Calculated properties

Compound & Space group & Case & Functional & Mean lattice constant a (of the host's cell) [Å] & Mean lattice constant c (of the host's cell) [Å] \\
\hline
Ru & P63/mmc & ordered alloy with Rh on 1 of 16 Ru sites, neutral Ru15Rh cell of symmetry P-6m2 & RPBE & 2.735 & 4.315 \\